Computed values

- bare Al(111), surface Al atom (bonded to 8 Al, and to F of the adsorbate; 0.3 Å above the adsorbate-free surface's top heavy atom; one of 2 alike) beside the adsorbed product of the step WF6 → WF5* + F*, coverage 0.91 per nm²: PBEsol ΔSCF on r2SCAN+rVV10 geometries (remark: its lab check passed, but had no case like this; the product may have lower forms) Al 2p3/2 core-level binding energy relative to EF (calibrated against one experimental peak) 72.88 eV, EB(Al 2p3/2) − EB(substrate Al 2p3/2) 0.23 eV
- single-electron reduction [VOCl₂(H₂O)₃] → [VCl₂(OH)₂(H₂O)₂]⁻ in aqueous solution: ωB97M-V/SMD//B3LYP-D4 with no outer waters and a literature proton hydration energy (remark: this method missed its lab check; the method's mean absolute error on like measurements is 0.49 V) E° vs SHE 0.23 V
- monoclinic P21/c ZrO₂ co-doped with Sr (3.12%) and Nb (6.25%) on the cation sublattice, zero stress, one Zr₂₉Nb₂SrO₆₄ special quasirandom structure (SQS): PBEsol (remark: not checked against measurements) average ion-clamped dielectric constant ε∞ 5.39
- tungstic oxide in P2₁/c, Mnᵢ center: r2SCAN Q_Bader(Mn), q = +4 2.00 e, Q_Bader(Mn), q = +3 1.83 e, Q_Bader(Mn), q = +2 1.57 e
- boron nitride in F-43m, (Mg_B + v_N) complex, charge -2, atom: N with 3 B at 1.49 to 1.51 Å and 1 Mg at 1.90 Å, 1.9 Å from the defect: r2SCAN (remark: the ground state's spin is unsure) ground-state q_Bader(N) -2.23 e, Δq_Bader(N) relative to the pristine bulk -0.04 e
- a free-standing (110) film of 6 cation layers cut from tetragonal (P42/nmc) ZrO2, indexed on a 3.6 × 3.6 × 5.2 Å cell, with 2 HCl taken up on each face per 26 Å² cell: r2SCAN+rVV10 (remark: not checked against measurements; the bare film is only metastable; it may have no barrier to the lower form; sensitive to the arrangement of H; only metastable) IP − IP_bare (each from the bulk valence band edge and averaged over both faces) 0.88 eV
- indium(III) phosphide, Pᵢ center, net spin moment: 0 μB for charge +1, 1 μB for charge 0: HISS (remark: a lower electronic state was found; from an extrapolated curve; such values missed their lab check) Franck–Condon energy EFC in final charge state 0, from the ground-state geometry of initial charge state +1 1.17 eV
- reaction Si(NH₂)₃-SiH₃ + OH⁻ in water that cleaves the Si-Si bond (cluster model of Si-rich nitride), explicit solvation by 3 further H2O, 1 mol dm⁻³ etchant, by an associative mechanism: PBE0-D3(BJ)/SMD//B3LYP-D4 (remark: this method missed its lab check) G_rel of the reactant complex (RC) at 25 °C, with the infinitely separated reactants set to zero 28.8 kJ/mol, ΔG_TS1 relative to the sum of the isolated reactants (Si–O bond making, T = 25 °C) 61.8 kJ/mol, ΔG(INT1, adduct) at 25 °C relative to separated reactants 26.2 kJ/mol, Gibbs free energy of TS2 (Si–Si bond cleavage) relative to the separated reactants at 25 °C 32.1 kJ/mol, free energy of intermediate 2, with the bond cleaved and a new group on the centre, relative to the isolated reactants at 25 °C -13.5 kJ/mol, relative Gibbs energy of the third transition state (hydrogen transfer, 25 °C, separated reactants = 0) -7.3 kJ/mol
- a-InGaO (In:Ga = 2:1), Ga atom (bonded to 6 O at 1.90 to 2.21 Å), quenched, defect-free, sample ID 6: r2SCAN (remark: such values missed their lab check; a learned potential made the glass) C_Q (e²qQ/h) of ⁷¹Ga 16.5 MHz, ηQ 0.31
- (100)-oriented orthorhombic Hf₀.₅Zr₀.₅O₂ on amorphous SiO₂, added N atom (bonded to 1 Zr at 1.95 Å and 2 Hf at 2.00 to 2.59 Å; 0.8 Å into the orthorhombic Hf0.5Zr0.5O2 from the interface) at an O vacancy with added N (charge -1; 0.8 Å into the orthorhombic Hf0.5Zr0.5O2 from the interface) in a stack: PBEsol ΔSCF on HSE06 geometries (remark: atoms' shifts narrowly missed their lab check; one small model of the interface; the alloy is an ordered stand-in) core-level N 1s binding energy (from the valence band maximum of orthorhombic Hf0.5Zr0.5O2, calibrated to one measured line) 393.13 eV
- reaction Ti(NH2)Cp2* → Ti(NH2)(Cp)* + (Cp)* on N/Ti-terminated TiN(100): rev-vdW-DF2 (remark: this method puts whole depositions too far uphill) reaction energy for separately adsorbed reactants and products -0.02 eV
- the aqueous cleavage of the Ti-N bond of Ti(OOH)(OH)2-NHTi(OH)3 (a cluster model of titanium nitride in peroxide) by acid hydrolysis with H3O⁺, 3 further explicit waters, etchant at 1 mol/L, hydrolysis: ωB97M-V/SMD//B3LYP-D4 (remark: this method missed its lab check; the metal has fewer neighbors than in many solids, so may react far more easily than its film; the metal may hold too few waters; ωB97M-V's barriers on metals are below measured ones; forms with a further bridge, which can be much lower, were left out) ΔE‡_elec(gas) contribution to ΔG‡ (25 °C) 74.8 kJ/mol, continuum solvation contribution to the Gibbs energy of activation at 25 °C -43.4 kJ/mol, ZPE part of the Gibbs barrier (25 °C) -7.9 kJ/mol, thermal enthalpy correction to ΔG‡ (excluding ZPE) at 25 °C -0.1 kJ/mol, activation entropy term −TΔS‡ at 25 °C 0.0 kJ/mol